| crystal | space group | case | functional | total magnetic moment per atom [μ_B/atom] |
|---|---|---|---|---|
| Ba4NiAgO8 | Cmmm | - | HSE06 | 0.02 |
| TiWMoCo | Imm2 | +0.5% uniaxial strain along [010] | r²SCAN | 0.36 |